First-principles data

- orthorhombic LaN3Nb2 in Immm: r²SCAN minimum Nb–N interatomic distance 2.08 Å, minimum La–N interatomic distance 2.63 Å
- orthorhombic In2Ir2RhSnY3 in Amm2: r²SCAN minimum Rh–Sn interatomic distance 2.69 Å, minimum Rh–In interatomic distance 2.75 Å, minimum Ir–Sn interatomic distance 2.81 Å, minimum Y–Ir interatomic distance 2.97 Å
- tetragonal CuTc2U in P4/mmm: r²SCAN minimum Tc–Cu interatomic distance 2.74 Å, minimum U–Tc interatomic distance 2.74 Å
- monoclinic Pt2ScZn2 in P21/m: r²SCAN minimum Pt–Zn interatomic distance 2.62 Å, distance between nearest zinc atoms 2.62 Å, minimum Sc–Pt interatomic distance 2.68 Å
- monoclinic ordered In0.5Ga0.5S in C2/c: r²SCAN+rVV10 minimum Ga–S interatomic distance 2.28 Å, minimum In–S interatomic distance 2.95 Å
- RbICl2 in R-3m: r²SCAN+rVV10 minimum I–Cl interatomic distance 2.55 Å, minimum Rb–Cl interatomic distance 3.52 Å
- tetragonal AlLa2Y in P4mm: r²SCAN minimum Y–Al interatomic distance 3.14 Å, minimum La–Al interatomic distance 3.32 Å, minimum La–Y interatomic distance 3.67 Å
- cubic Au2TiZn in Fm-3m: r²SCAN minimum Au–Zn interatomic distance 2.76 Å, minimum Ti–Au interatomic distance 2.76 Å
- monoclinic Ag13As3I4O12 in P21/m: r²SCAN minimum As–O interatomic distance 1.68 Å, minimum Ag–O interatomic distance 2.28 Å, minimum Ag–I interatomic distance 2.73 Å
- Y2ScInN in P4/mmm: r²SCAN minimum Sc–N interatomic distance 2.25 Å, minimum Y–N interatomic distance 2.40 Å, minimum Y–In interatomic distance 3.29 Å
- tetragonal AgAl3Y4 in P4/mmm: r²SCAN minimum Y–Al interatomic distance 3.12 Å, minimum Y–Ag interatomic distance 3.14 Å
- tetragonal Pd4Ru in I4/m: r²SCAN distance between nearest palladium atoms 2.74 Å, minimum Ru–Pd interatomic distance 2.75 Å
- trigonal Ca3STe2 in P-3m1: r²SCAN+rVV10 minimum Ca–S interatomic distance 2.93 Å, minimum Ca–Te interatomic distance 3.13 Å
- orthorhombic GaMn5 in Cmmm: r²SCAN distance between nearest manganese atoms 2.67 Å, minimum Mn–Ga interatomic distance 2.69 Å
- MgPt6Zn8 in R-3: r²SCAN minimum Pt–Zn interatomic distance 2.50 Å, minimum Mg–Pt interatomic distance 2.63 Å
- tetragonal Al6La in P4/nbm: r²SCAN distance between nearest aluminum atoms 2.58 Å, minimum La–Al interatomic distance 3.24 Å